Simulation summary

formula, space group, functional, result, experimental value
Mg6Sn2O, P-3m1, DFT-PBEsol, density 3.884 g/cm³; mean distance to the nearest neighbour 2.366 Å; lattice constant a 6.177 Å; lattice constant c 5.166 Å; mean distance from Mg to its nearest neighbour 2.160 Å, -
Mg2Ag4SnGeSe8, C2, DFT-r2SCAN, density 5.092 g/cm³; mean distance to the nearest neighbour 2.522 Å; lattice constant a 8.574 Å; lattice constant b 11.56 Å; lattice constant c 8.577 Å; β of the conventional cell 90.04 °, -
Ag8Al, I4/mmm, DFT-r2SCAN, density 9.642 g/cm³; mean distance to the nearest neighbour 2.844 Å; lattice constant a 8.642 Å; lattice constant c 4.104 Å; mean distance from Ag to its 12 nearest neighbours 2.891 Å, -
PdSnTe4, P21/c, DFT-PBEsol, density 7.176 g/cm³; mean distance to the nearest neighbour 2.774 Å; lattice constant a 7.257 Å; lattice constant b 6.786 Å; lattice constant c 6.923 Å; β of the conventional cell 93.06 °, -
Y4Co2InGa3, Cm, DFT-PBEsol, density 6.507 g/cm³; mean distance to the nearest neighbour 2.615 Å; lattice constant a 10.89 Å; lattice constant b 3.760 Å; lattice constant c 10.79 Å; β of the conventional cell 112.8 °, -
alpha-PbO2-type GeO2, -, DFT-r2SCAN, density 6.315 g/cm³; mean distance to the nearest neighbour 1.869 Å; lattice constant a 4.318 Å; lattice constant b 5.333 Å; lattice constant c 4.780 Å; mean distance from Ge to its 6 nearest neighbours 1.896 Å, "GeO2 (rutile, P42/mnm): density = 6.2777 g/cm³ (298 K, X-ray density)"
Hf3TiMo4N4, I4mm, DFT-r2SCAN, density 11.03 g/cm³; mean distance to the nearest neighbour 2.189 Å; lattice constant a 4.465 Å; lattice constant c 15.46 Å; mean distance from Hf to its 5 nearest neighbours 2.235 Å; mean distance from Ti to its 5 nearest neighbours 2.225 Å, -
HfTaW2Si4C8, Cm, DFT-PBEsol, density 8.117 g/cm³; mean distance to the nearest neighbour 1.941 Å; lattice constant a 22.70 Å; lattice constant b 3.165 Å; lattice constant c 5.480 Å; β of the conventional cell 103.6 °, -
Pu4Se3S, Pm-3m, DFT-PBEsol, density 11.08 g/cm³; mean distance to the nearest neighbour 2.857 Å; lattice constant a 5.714 Å; mean distance from Se to its 6 nearest neighbours 2.857 Å; mean distance from S to its 6 nearest neighbours 2.857 Å, -
MnFeB8, P2/m, DFT-r2SCAN, density 4.579 g/cm³; mean distance to the nearest neighbour 1.760 Å; lattice constant a 4.553 Å; lattice constant b 2.973 Å; lattice constant c 5.284 Å; β of the conventional cell 90.07 °, -
Ti2Co3Ir, R-3m, DFT-r2SCAN, density 10.01 g/cm³; mean distance to the nearest neighbour 2.500 Å; lattice constant a 4.690 Å; lattice constant c 12.14 Å; mean distance from Co to its 6 nearest neighbours 2.375 Å; mean distance from Ir to its 6 nearest neighbours 2.434 Å, -
Cs3RbSr4Sb4, I4mm, DFT-HSE06, density 3.819 g/cm³; mean distance to the nearest neighbour 3.492 Å; lattice constant a 8.080 Å; lattice constant c 17.60 Å; mean distance from Rb to its nearest neighbour 3.792 Å; mean distance from Cs to its nearest neighbour 3.833 Å, -
Hf3TiIr2Al16, I4mm, DFT-r2SCAN, density 6.361 g/cm³; mean distance to the nearest neighbour 2.679 Å; lattice constant a 5.842 Å; lattice constant c 21.41 Å; mean distance from Hf to its 12 nearest neighbours 2.891 Å; mean distance from Ti to its 12 nearest neighbours 2.862 Å, -
Ca3Hf2TiIr3Ga3, Imm2, DFT-HSE06, density 10.47 g/cm³; mean distance to the nearest neighbour 2.773 Å; lattice constant a 4.615 Å; lattice constant b 13.80 Å; lattice constant c 6.527 Å; mean distance from Ti to its 8 nearest neighbours 2.762 Å, -
Re2VSe5Te, Cm, r2SCAN+D3(BJ), density 8.257 g/cm³; mean distance to the nearest neighbour 2.498 Å; lattice constant a 16.24 Å; lattice constant b 3.342 Å; lattice constant c 7.611 Å; β of the conventional cell 112.9 °, -
Hf2TaFe, Fmmm, DFT-r2SCAN, density 13.79 g/cm³; mean distance to the nearest neighbour 2.782 Å; mean distance from Hf to its 13 nearest neighbours 3.048 Å, -
AgAu3Al4S2Te6, P1, DFT-PBEsol, density 6.263 g/cm³; mean distance to the nearest neighbour 2.471 Å; lattice constant a 7.073 Å; lattice constant b 7.202 Å; lattice constant c 8.827 Å; mean distance from Ag to its 4 nearest neighbours 2.723 Å, -
A15 V3Pt, Pm-3n, DFT-r2SCAN, density 10.56 g/cm³; mean distance to the nearest neighbour 2.462 Å; lattice constant a 4.783 Å; mean distance from V to its 14 nearest neighbours 2.779 Å, a = 4.814 Å (A15)
NbSn2PtTe4Se4, P2/m, r2SCAN+D3(BJ), density 6.811 g/cm³; mean distance to the nearest neighbour 2.643 Å; lattice constant a 6.135 Å; lattice constant b 7.836 Å; lattice constant c 6.862 Å; β of the conventional cell 92.57 °, -
Hg2Zn3SeS3Te, Pm, DFT-r2SCAN, density 6.097 g/cm³; mean distance to the nearest neighbour 2.438 Å; lattice constant a 7.088 Å; lattice constant b 4.102 Å; lattice constant c 17.03 Å; β of the conventional cell 97.99 °, -
CuGaSnSiO6, R3, DFT-r2SCAN, density 6.146 g/cm³; mean distance to the nearest neighbour 1.864 Å; lattice constant a 5.092 Å; lattice constant c 13.57 Å; mean distance from Sn to its 6 nearest neighbours 2.074 Å; mean distance from Si to its 6 nearest neighbours 1.808 Å, -
Pt2Au2Mg3Ag, R-3m, DFT-r2SCAN, density 11.91 g/cm³; mean distance to the nearest neighbour 2.750 Å; lattice constant a 5.931 Å; lattice constant c 26.48 Å; mean distance from Ag to its 12 nearest neighbours 2.880 Å; mean distance from Mg to its 12 nearest neighbours 2.880 Å, -
Hf5ZrCO2, Cm, DFT-r2SCAN, density 12.10 g/cm³; mean distance to the nearest neighbour 2.251 Å; lattice constant a 5.605 Å; lattice constant b 9.753 Å; lattice constant c 5.160 Å; β of the conventional cell 90.22 °, -
Si3GeS4, C2, HSE06+D3, density 2.377 g/cm³; mean distance to the nearest neighbour 2.151 Å; lattice constant a 5.189 Å; lattice constant b 15.04 Å; lattice constant c 5.188 Å; β of the conventional cell 100.2 °, -